First-principles data

formula & system & method & remark & result \\
\hline
formation of AlCl* and acac* from Al(acac)Cl* on the Al/Ru-terminated (110) face of RuAl & acac: acetylacetonate & rev-vdW-DF2 & DFT didn't follow the whole path & d(Al–O) at the transition state for the bond being cleaved 2.32 Å; transition-state imaginary-mode wavenumber with immobile slab atoms, sign dropped 157 cm^-1; Bader charge on the adsorbate in the transition state (net) -0.61 e; ZPE(TS) − ZPE(reactant state) 0.00 eV \\
acac dissociation from adsorbed Al(C$_{2}$H$_{5}$)(acac) on Al-terminated NiAl(100) & acac: acetylacetonate & rev-vdW-DF2 & the saddle has no imaginary mode on a rigid slab & d(Al–O) at the transition state for the bond being cleaved 3.15 Å; ZPE(TS) − ZPE(reactant state) 0.01 eV \\